{"formula": "Pd3In", "sg": "P63/mmc", "xc": "MACE-MPA-0 (machine-learned potential)", "polycrystalline shear modulus in the Voigt-Reuss-Hill approximation [GPa]": 43.88, "Hill-averaged Young's modulus [GPa]": 118.4, "C11 [GPa]": 190.3, "C12 [GPa]": 106.4, "C13 [GPa]": 90.41, "C33 [GPa]": 223.3}
{"formula": "Ti2Co3Ga", "sg": "P-3m1", "xc": "MACE-MPA-0 (machine-learned potential)", "polycrystalline shear modulus in the Voigt-Reuss-Hill approximation [GPa]": 67.70, "Hill-averaged Young's modulus [GPa]": 180.1, "C11 [GPa]": 296.6, "C12 [GPa]": 130.7, "C13 [GPa]": 107.7, "C33 [GPa]": 307.0}